DFT results

| formula | symmetry | system | functional | remark | result |
|---|---|---|---|---|---|
| (100)-oriented Gd2Cu2Cd surface | P4/mbm, no. 127 | outermost layer a half layer of Cd, subsurface Cu | r2SCAN | - | shift of the outer Cd atoms toward the vacuum, relative to the slab midplane -0.30 Å |
| MgZnSeS | R3m, no. 160 | Se-site F (FSe), under the most favorable growth conditions for the defect | r2SCAN with HSE06 band edges | - | defect formation energy at the valence band maximum (q = +1) 0.28 eV; defect formation energy at the valence band maximum (q = -1) 4.92 eV |
| Zr5Ga3 | P63/mcm | (10-11) surface, ending in half a plane of Zr over Ga, Zr, ZrGa, Zr, Ga and 2 Zr | r2SCAN | - | surface energy γ 1.85 J m-2 |
| Ag2MgSiSe3S | Cm | self-trapped hole | r2SCAN | no self-trapped carrier was found | polaron self-trapping energy 0.00 eV |
| Cu2O | Pn-3m | Fe migration by the interstitial mechanism, cuprite, charge +1, unpaired electrons: 3 | HSE06 | The search reached its limit of time before it had tried every likely hop, so a lower path is likelier than usual; The lowest form's or the saddle's largest moves, in the smaller cell and then in HSE06, add up to over 0.8 Å, so HSE06's value is less sure | 3D migration barrier 0.82 eV |
| Al11O15N | P1, no. 1 | N vacancy (VN) | r2SCAN with HSE06 band edges | further charges may be stable | spectral width of the emission at T = 300 K (e⁻ capture, initial q = +2) 0.81 eV |
| Sr6Ge5N2 | Pmmn | (011) surface, ending in Sr over Ge | r2SCAN | - | shift of the outer Sr atoms toward the vacuum, relative to the slab midplane 0.02 Å |
| alpha-quartz SiO2 | P3221, no. 154 | complex of O-site C and O-site S (CO–SO) | PBE0 | the host may rearrange around C_O–S_O(+2) | transition level ε(+2/+1) measured from the VBM 2.17 eV |
| (10-1)-oriented AgPO3 surface | P21/c, no. 14 | outermost layer O, subsurface Ag, PO2, O and P, from the bulk band edges | r2SCAN | - | E_vac − E_CBM 4.18 eV |
| HgBeSe2 | I-42d | (101) surface, ending in half a plane of Se over Hg, from the bulk band edges | r2SCAN | - | ionization potential 6.10 eV |
| Gd2ReO5 | P4/n, no. 85 | neutral O vacancy (VO), 2a site (0.25, 0.75, 0), O-rich conditions | r2SCAN | - | defect formation energy (no ionic relaxation) 6.12 eV; ΔM_tot 0.0 μ_B |
| (10-11)-oriented Sr3GaRhO6 surface | R-3c, no. 167 | outermost layer a half layer of Rh, subsurface O, from the bulk band edges | r2SCAN | - | E_vac − E_CBM 1.61 eV |